{"formula": "Zn₄YAl", "sg": "P6/mmm", "xc": "HISS", "lowest optical phonon at the zone centre (negative if imaginary) [cm⁻¹]": 65.94}
{"formula": "In₂Cu₃Zr₂", "sg": "R3̄m", "xc": "SevenNet-l3i5 (machine-learned potential)", "lowest optical phonon at the zone centre (negative if imaginary) [cm⁻¹]": 64.06}
{"formula": "MnAl (manganese aluminum)", "sg": "Pm3̄m", "case": "(111) plane strained biaxially by +1%", "xc": "LDA", "lowest optical phonon at the zone centre (negative if imaginary) [cm⁻¹]": 337.9}
{"formula": "SnS₂ (stannic sulfide)", "sg": "R3̄m", "case": "ε_[11̄00] = +4.5%, uniaxial", "xc": "HSE06+D3(BJ)", "lowest optical phonon at the zone centre (negative if imaginary) [cm⁻¹]": 27.72}
{"formula": "K6O2S", "sg": "P-31m", "xc": "rev-vdW-DF2", "lowest optical phonon at the zone centre (negative if imaginary) [cm⁻¹]": 31.95}
{"formula": "PbRhTiLi", "sg": "F4̄3m", "case": "constrained to the LiZrRhPb lattice", "xc": "BLYP", "lowest optical phonon at the zone centre (negative if imaginary) [cm⁻¹]": 115.4, "birefringence (extraordinary less ordinary index)": 0.000}
{"formula": "SnInAu₂Sr", "sg": "Imm2", "xc": "HSE06", "lowest optical phonon at the zone centre (negative if imaginary) [cm⁻¹]": 21.53}
{"formula": "In2Ga2AlN5", "sg": "Imm2", "xc": "PET-OMAD-S+D3(BJ) (machine-learned potential)", "lowest optical phonon at the zone centre (negative if imaginary) [cm⁻¹]": 88.05, "mean lattice thermal conductivity at 300 K [W/(m K)]": 43.22, "mean lattice thermal conductivity at 300 K with a single isotope of each element [W/(m K)]": 44.36}